## tetragonal Ag1 Cl1 F1 in No. 76
r²SCAN results
maximum altermagnetic spin splitting: 0.27 eV
avg. altermagnetic splitting ΔE_avg: 0.095 eV
energy of the lowest non-altermagnetic order relative to the lowest altermagnetic order: -2.5 meV per magnetic atom